Computed values

(1 1 0) Rh5Cu surface (space group P4/mmm), film 3.8 angstroms in thickness by HSE06 hybrid DFT → density of states within about 0.2 eV of the Fermi level 1.355 states/eV per atom
(11-20) Ti4AuInC2 surface (space group P-6m2), film 7.7 angstroms in thickness by r2SCAN meta-GGA → density of states within about 0.2 eV of the Fermi level 0.671 states/eV per atom
(10-10) Hf2Mn3Ge surface (space group P63/mmc), film 4.3 angstroms in thickness by GGA-PBEsol → density of states within about 0.2 eV of the Fermi level 1.103 states/eV per atom, spin polarisation near the Fermi level -23.60 %, largest spin moment on one atom 3.262 μB
InSn2 (space group I4/mmm) by GGA-PBEsol → density of states within about 0.2 eV of the Fermi level 0.520 states/eV per atom
Ag4Cu3 (space group C2/m) by DFT-LDA → density of states within about 0.2 eV of the Fermi level 0.278 states/eV per atom
(1 0 1) MoAl4 surface (space group I4/m), film 12.4 angstroms in thickness by r2SCAN meta-GGA → density of states within about 0.2 eV of the Fermi level 0.488 states/eV per atom
(11-20) BaNiSn2 surface (space group R-3m), film 6.5 angstroms in thickness by r2SCAN meta-GGA → density of states within about 0.2 eV of the Fermi level 0.658 states/eV per atom
Ag3Cu (space group R-3m) by vdW-DF-cx → density of states within about 0.2 eV of the Fermi level 0.270 states/eV per atom
(10-10) LaPdCd surface (space group P-62m), film 13.2 angstroms in thickness by HSE06 hybrid DFT → density of states within about 0.2 eV of the Fermi level 0.659 states/eV per atom
AlB2-type ZrB2 by optB88-vdW → density of states within about 0.2 eV of the Fermi level 0.106 states/eV per atom
FePd2Zn, (110) surface slab, roughly 8 Å in thickness, outermost Zn sites occupied by Ag by r2SCAN meta-GGA → density of states within about 0.2 eV of the Fermi level 0.524 states/eV per atom, largest spin moment on one atom 3.332 μB
Mg2ZrRh (space group P4mm) by rMS-RPBEl → density of states within about 0.2 eV of the Fermi level 0.747 states/eV per atom, mean Fermi velocity 2.649 10⁵ m/s